Calculated properties

Formula	Symmetry	System	Method	Remark	Result
LaNi2In	Pmma	-	r2SCAN	-	energy of formation -0.44 eV/atom
CuPt-ordered AlGaAs2	-	-	r2SCAN	-	volume 22.8 Å³/atom
CaLaCu2Si4	Amm2	-	HSE06	-	calculated band gap 0.00 eV
Ba3GeO	Pm-3m	-	PBEsol	-	volume 29.8 Å³/atom
β-MoB2	R-3m	-	WC	-	density of states within about 0.4 eV of the Fermi level 0.296 states/eV per atom
Rb2CuAuC4	P4/mmm	1 + 1 superlattice	PBEsol	-	mean electronic relative permittivity 3.932; onset of strong absorption (10 per μm) 2.104 eV; refractive index at 193 nm 1.552; extinction coefficient at 193 nm 0.450; long-wavelength refractive index (mean over directions) 1.983
InCrFBrCl	Pmm2	m/n superlattice, m = 2, n = 2	PBEsol	-	volume 21.2 Å³/atom
RbAgC2	P4_2/mmc	-	PBEsol	-	volume 26.6 Å³/atom
Pd4TeS	P-3m1	2 + 2 superlattice	PBEsol	-	energy of formation -0.16 eV/atom
Mg2Ga2S5	-	freestanding sheet	r2SCAN+D3(BJ)	-	calculated smallest direct gap 1.996 eV
MnCo2	Fd-3m	-	AM05	doubtful: it includes the strain energy of another functional's geometry	energy of formation 0.16 eV/atom
Al2Ga2N2PAs	Amm2	1 + 1 superlattice	PBEsol+D3(BJ)	-	density of states within about 0.4 eV of the Fermi level 0.097 states/eV per atom